Simulation summary

SrAgCu, (11-20) film, about 11 Å thick, with Au for the outermost Ag
functional: hybrid DFT (HSE06)
calculated energy gap: 0.00 eV

FrLuS₂ (R3̄m, No. 166)
functional: HISS
calculated energy gap: 3.33 eV

CrPd₄ (I4/m, No. 87), (001) surface plane, 3.9 Å film
functional: hybrid DFT (HSE06)
remark: not the ground state
calculated energy gap: 0.00 eV

WMoSi2C4 (P3m1), (11-20) surface, 6.2 Å film
functional: DFT (PBEsol)
calculated energy gap: 0.00 eV

Nb2VAu (P4/mmm), (110) surface, 6.8 Å film
functional: HISS
calculated energy gap: 0.00 eV

VRu₃ (P6₃/mmc, No. 194), (0001) surface plane, 8.4 Å film
functional: hybrid DFT (HSE06)
calculated energy gap: 0.00 eV

FeCo2Ge (Fm-3m)
functional: DFT (PBEsol)
calculated energy gap: 0.00 eV

Ba₂Sr₈Mg (C2/m, No. 12)
functional: r2SCAN+D4
calculated energy gap: 0.00 eV

Sr₂Ni₃, slab model of the (100) surface, about 8 Å thick
functional: hybrid DFT (HSE06)
calculated energy gap: 0.00 eV

ordered Ga₀.₄Al₀.₆As₀.₂Sb₀.₈ (Cm, No. 8), (010) surface plane, 8.6 Å film
functional: DFT (r2SCAN)
calculated energy gap: 1.07 eV

Sr₂Ni₂Sn₂N (C2/m, No. 12), (010) surface plane, 10.4 Å film
functional: hybrid DFT (HSE06)
calculated energy gap: 0.00 eV

ordered HfS₁.₅Se₀.₅ (P3̄m1, No. 164), free-standing 2D crystal, 2 layers
functional: HSE06+D3
calculated energy gap: 1.62 eV